Computed values

r²SCAN+rVV10 run on rearranged form of bare monoclinic ZrO2(001), after replacing 2.8 O per nm² by S, cell area 1.07 nm² finished: number of back bonds broken in the simulation cell = 0